Formula	Method	Valence-band edge of MgAl2C2 above that of BaTiO3 [eV]	Conduction-band edge of MgAl2C2 above that of BaTiO3 [eV]
trigonal MgAl2C2(0001)/tetragonal barium titanate (100)	r2SCAN+rVV10 with HSE06 band edges	2.83	2.07